Computed values

Formula  Space group  System  Theory  Calculated E_g^dir [eV]
Zn2ZrO4  Imma  -  WC  2.569
Cd3Hg3Se2Te4  Cm, no. 8  +2.4% strain along [010], no Poisson relaxation  CAM-B3LYP  2.868
KScIn2I5Cl  P1, no. 1  -  HSE06 hybrid DFT  2.964
LiYSe2  P-3m1, no. 164  -  M06  3.934
NaBaLaBr6  P3, no. 143  -  HSE06 hybrid DFT  5.150
In5Al2As7  R3m, no. 160  in the In5Al2P7 lattice  CAM-B3LYP  3.848
bismuth metasilicate (Bi2SiO5)  Cmc2_1, no. 36  +2.4% shear, axes [001] and [010]  HSE06 hybrid DFT  4.017
K2LiScI2Br4  I4/m, no. 87  (110) in-plane biaxial strain of -0.75%  HSE06 hybrid DFT  4.111